With optB88-vdW on rev-vdW-DF2 geometries, we obtain for an ordered monolayer of the silanetriol C4H12O3Si (O-H* + R-Si(OH)3 → O-Si(OH)2R* + H2O, R = butyl) on 4H-SiC(0001), with one OH on each top Si atom (4.88 molecules per nm², 2 per cell) (remark: not checked against measurements; on the hexagonally stacked one of this polytype's two terraces; the silanes aren't cross-linked) an average reaction energy per adsorbate (uncoated surface and gas as reference, negative = favourable) of -0.32 eV.
Calculations on polar orthorhombic (Pca21) Hf0.5Zr0.5O2 with S on 1.56% of the anion sites (stress-free, one quasi-random Hf16Zr16O63S cell) with r2SCAN+rVV10 yield a volume per cation site of 33.77 Å3 and an average polar anion displacement relative to the fluorite structure of 0.303 Å.
Calculations on acetic acid adsorbed on fluorinated anatase TiO2(001), with 4.7 terminal F per nm² (molecular adsorbate, areal density 0.78 nm⁻²) with r2SCAN+rVV10 (remark: the real surface's reconstruction is left out) yield a surface deformation energy of 0.88 eV, an adsorbate deformation energy of 0.20 eV, an E$_{int}$ between the deformed adsorbate and surface of -2.53 eV and a nonlocal vdW term of the adsorption energy of -0.30 eV.
Calculations on the ($\mathrm{V_{O}}$–$\mathrm{N_{O}}$) defect complex in B1 MgO (charge +2, spin 1/2, about C2 symmetry, nucleus: N with 6 Mg at 2.07 to 2.22 Å, part of the defect and with the most spin) with PBEsol on HSE06 geometries yield an isotropic hyperfine parameter A$_{iso}$ of ¹⁴N of 12.1 MHz, a dipolar hyperfine coupling T of ¹⁴N (A∥ = A$_{iso}$ + 2T) of 31.0 MHz, a ¹⁴N nuclear quadrupole coupling constant of 5.50 MHz and a spin-up minus spin-down electron count in the atom's Voronoi cell of 0.700 electrons.
With binary-encounter-Bethe (BEB) theory on G0W0 levels//ωB97X-D3(BJ), we obtain for gaseous GaH2 (name: gallium dihydride) (remark: not checked against measurements) a Maxwellian EII rate coefficient at kT_e = 2 eV of 3.6e-16 m³/s, a Maxwellian EII rate coefficient at kT_e = 3 eV of 2.1e-15 m³/s, a Maxwellian EII rate coefficient at kT_e = 5 eV of 1e-14 m³/s and a Maxwellian EII rate coefficient at kT_e = 10 eV of 4.1e-14 m³/s.
Calculations on the $\mathrm{C_{O}}$ defect in ferroelectric orthorhombic HfO$_{2}$ (O site with Hf coordination number 3 and average bond distance 2.10 Å, supercell moment 0 μB for charge 0, 1 μB for charge -1, metastable atomic arrangement for charge -1) with r2SCAN (remark: a lower electronic state was found; such energies were too low in their lab check) yield a vertical absorption energy for exciting an electron from the defect at charge -1 to the conduction band of 3.90 eV and a vertical emission energy for radiative hole capture at charge state -1 of 1.04 eV.
With binary-encounter-Bethe (BEB) theory on G0W0 levels//ωB97X-D3(BJ), we obtain for gaseous SnCl(OH)3 (name: chlorotrihydroxotin) (remark: not checked against measurements) a Maxwellian EII rate coefficient at kT_e = 2 eV of 1.4e-16 m³/s, a Maxwellian EII rate coefficient at kT_e = 3 eV of 1.6e-15 m³/s, a Maxwellian EII rate coefficient at kT_e = 5 eV of 1.3e-14 m³/s and a Maxwellian EII rate coefficient at kT_e = 10 eV of 7.5e-14 m³/s.
Calculations on the ($\mathrm{Li_{Ga}}$–$\mathrm{In_{Ga}}$) defect complex in wurtzite GaN [P6$_{3}$mc] (charge -1, spin 1/2, about Cs symmetry, nucleus: N with 3 Ga at 1.94 Å and 1 Li at 2.36 Å, with the most spin) with PBEsol on HSE06 geometries yield an isotropic hyperfine parameter A$_{iso}$ of ¹⁴N of 17.1 MHz, a dipolar hyperfine coupling T of ¹⁴N (A∥ = A$_{iso}$ + 2T) of 23.9 MHz, a ¹⁴N nuclear quadrupole coupling constant of 1.88 MHz and a spin-up minus spin-down electron count in the atom's Voronoi cell of 0.515 electrons.
With r2SCAN+rVV10, we obtain for the band of the rock of CH3 bonded to Si (the highest in wavenumber of 3 such; 3 modes per cell) at the reacting site before the step O-SiMe3* + ZrCp(NMe2)3 → O-Zr(C5H5)(NMe2)2* + SiMe3(NMe2) (earlier: SiMe3(NMe2) binds at O-H and loses NMe2 as HNMe2) on α-cristobalite SiO$_{2}$(101) surface with 4.9 single silanol groups per nm² (simulation cell of 1.6 nm²) (remark: such values missed their lab check in r2SCAN+rVV10) a harmonic vibrational frequency (intensity-weighted average) of 858 cm⁻¹ and a harmonic frequency of the deuterated isotopologue (D replacing H) of 751 cm⁻¹.
With harmonic transition-state theory on rev-vdW-DF2, we obtain for the dissociation of adsorbed N$_{2}$H$_{4}$ into 2 adsorbed NH$_{2}$ on Mo(321) at a Cp precoverage of 2.4 nm⁻² (A = 1.67 nm²) (remark: this method missed its lab check on clean surfaces' barriers; the layer has a lower arrangement that the search missed) a log10 k$_{f}$(200 °C) in s⁻¹ of 10.1, a log10 k$_{f}$(300 °C) in s⁻¹ of 10.6 and a log10 k$_{f}$(400 °C) in s⁻¹ of 11.1.
With r2SCAN, we obtain for an unsupported 0.43-nm-thick nanosheet with (10$\bar{1}$1) faces, made of TaSi$_{2}$ [P6$_{2}$22] (11-layer slab, Si-terminated on both sides, outermost Si–Si interlayer spacing 0.67 Å before relaxation, transport along [1$\bar{2}$10] at 300 K) (remark: not checked against measurements; magnetic here, unlike the bulk, perhaps spuriously; functionals differ widely on its moments; very sensitive to the Fermi level) a ballistic electrical conductance per unit width with a rigid -0.2 eV shift of the Fermi level of 2.13 G₀/nm, a ballistic electrical conductance per unit width with a rigid -0.1 eV shift of the Fermi level of 2.14 G₀/nm, a ballistic electrical conductance per unit width with a rigid +0.1 eV shift of the Fermi level of 2.02 G₀/nm and a ballistic electrical conductance per unit width with a rigid +0.2 eV shift of the Fermi level of 1.70 G₀/nm.
Calculations on a shorted capacitor of polar (Pca21) ZrO2 (001) between Ti-ended TiN(111) electrodes (8 cation planes thick, rock-salt TiN strained to fit the film, abrupt single-domain model, polarization counted from cubic fluorite, with 1 O removed for each outermost cation at its top interface, polarized away from the top interface, at the interface that the polarization points away from) with r2SCAN+rVV10 (remark: not checked against measurements) yield a number of contacts from film Zr to electrode Ti, normalized by interface area of 25.0 per nm², a smallest interatomic separation between film-side Zr and electrode-side Ti of 3.02 Å and an average Zr(film)–Ti(electrode) bond length of 3.33 Å.
Calculations on the recoil ejection of O from the surface of bare bixbyite In2O3(111) (θ = 50° from the outward normal, φ random over open azimuths, highest atom O with 3 O-In surface bonds, 1.78 nm² cell, T = 0 K) with r2SCAN yield a mean O–In anchoring bond length, pre-kick of 2.14 Å, a Bader effective charge of the struck oxygen atom before momentum transfer of -1.22 e and a mean Bader charge on the bonded In neighbors before the kick of 1.90 e.
With rev-vdW-DF2//r2SCAN+rVV10, we obtain for the reaction H(g) + SiH2Cl* → SiH2* + HCl(g) (abstraction by a radical) at a surface C atom on otherwise H-covered diamond(110) (a neighbouring C bears H, 1.07 nm² cell) (remark: not checked against measurements) an adsorption energy before reaction, E(adsorbed) − E(separated) of -0.12 eV, a reaction energy from separated reactants to separated products of -0.18 eV, a product-complex energy relative to the separated reactants (products adsorbed, not yet desorbed) of -0.35 eV and an energy of desorption of the gaseous product of 0.16 eV.
Calculations on the reaction RuCl(CO)2* → Ru(CO)2* + Cl* on RuAl(110) with non-spin-polarized r2SCAN+rVV10//rev-vdW-DF2 (remark: the same calculation in rev-vdW-DF2 missed its lab check; these minima needn't be the lowest) yield a forward energy barrier measured from the nearest reactant-side minimum along the reaction path of 0.239 eV and a barrier of the reverse reaction from the nearest minimum on the product side of the transition state of 0.493 eV.
With HSE06 on r2SCAN geometries, we obtain for a single Y impurity in phosphosilicate glass at 1 P : 8 Si (q = +1, midgap Fermi level, mean over the most stable site in each supercell) (remark: not checked against measurements; the glass is a bond-switching model) an insertion energy relative to an isolated Y atom of -7.63 eV.